| Compound | Symmetry | Case | Functional | Remark | Result | lab value |
|---|---|---|---|---|---|---|
| KCoO2 | P63/mmc | - | r²SCAN | - | hole mass (harmonic mean over directions) 4.309 m_e; shear modulus (Hill average) 89.56 GPa; Young's modulus (Hill average) 223.5 GPa; elastic constant C11 300.4 GPa; elastic constant C12 91.33 GPa | - |
| NiAgB2Cl8 | P-3m1, trigonal | - | r²SCAN | doubtful: the average over energy may be far from the value at the Fermi level itself, and can even change the other way | density of states within about 0.4 eV of the Fermi level 0.232 states/eV per atom | - |
| Ca3OTe2 | P-3m1, trigonal | - | r²SCAN | - | calculated band gap 1.45 eV | - |
| L11 PtCo | R-3m, rhombohedral | - | GGA-PBEsol | - | net moment 1.07 μB per atom | PtCo (tetragonal, P4/mmm): saturation moment per atom 1.18 μB (low temperature) |
| Sr2HfNbSe6 | P4/mmm, tetragonal | - | revTPSS | - | reflectance at 589 nm 40.79 %; refractive index at 589 nm 2.244; extinction coefficient at 589 nm 2.153; refractive index at 193 nm 1.659; extinction coefficient at 193 nm 1.424 | - |
| ScPt6Bi | P4/mmm | - | AM05 | doubtful: it includes the strain energy of another functional's geometry | energy of formation -0.50 eV per atom | - |
| MnCo4Ni4 | I4/mmm, tetragonal | - | GGA-PBEsol | - | bulk modulus 208 GPa | - |
| Mg2Zn3Te2O3 | P1, triclinic | - | GGA-PBEsol | - | energy of formation -1.22 eV per atom | - |
| Li3NbS2Se2 | Cmm2, orthorhombic | - | HSE | - | lattice constant a 8.510 Å; lattice constant b 8.941 Å; lattice constant c 6.174 Å; density 2.374 g/cm³; mean distance to the nearest neighbour 2.384 Å | - |
| La4Ru4AlGa | C2 | -2.4% biaxial strain in the (100) plane | r²SCAN | - | volume 21.8 Å³ per atom | - |
| Cs2I3BrF2 | I4mm, tetragonal | - | r²SCAN | - | volume 38.0 Å³ per atom | - |
| FeCu2Co2Pt4 | Cm, monoclinic | - | BEEF-vdW | - | density of states within about 0.2 eV of the Fermi level 0.887 states/eV per atom; spin polarisation near the Fermi level -60.68 %; largest spin moment on one atom 2.963 μB | - |
| urea phase IV (CH4N2O) | - | at 1 gigapascals | HSE06+D3(BJ) | - | calculated band gap 7.09 eV | - |
| ordered Ta0.5Nb0.5S2 | P2/m, monoclinic | - | v2-sregTM | - | density of states within about 0.2 eV of the Fermi level 0.551 states/eV per atom | - |
| Cu6Si2O7 | C2/m, monoclinic | - | MACE-MPA-0 (machine-learned potential) | - | volume 11.8 Å³ per atom | - |
| Bi4Sb2Se9 | Cm, monoclinic | - | GFN1-xTB (tight binding) | - | volume 25.7 Å³ per atom | - |
| Mn3Ir4 | I4/mmm, tetragonal | - | MACE-MPA-0 (machine-learned potential) | - | shear modulus (Hill average) 130.9 GPa; Young's modulus (Hill average) 319.9 GPa; elastic constant C11 409.5 GPa; elastic constant C12 54.40 GPa; elastic constant C13 129.9 GPa; elastic constant C33 284.8 GPa | - |
| HgMoO4 | P2/c, monoclinic | - | GGA-PBEsol | without LO-TO splitting | top optical phonon 831 cm⁻¹ | - |
| Hf2GaC | R3m | - | r²SCAN | - | bulk modulus 146 GPa | - |
| RbPbRhF6 | F-43m, cubic | at the lattice parameters of RbBaRhF6 | GW (G0W0@r2SCAN) | - | calculated smallest direct gap 3.970 eV | - |
| Sc2NbSbO8 | Cmmm, orthorhombic | - | DD-r2SCANH | - | calculated band gap 3.59 eV | - |
| Sr4Se3 | R-3m | - | HSE | - | lowest optical phonon at the zone centre (negative if imaginary) 43.85 cm⁻¹ | - |
| Cu2ZnTiS2Se2 | Fmm2, orthorhombic | - | GGA-PBEsol | - | bulk modulus 80 GPa | - |
| Sc4P2Se3 | C2/m, monoclinic | - | r²SCAN | - | hole mass (harmonic mean over directions) 0.452 m_e | - |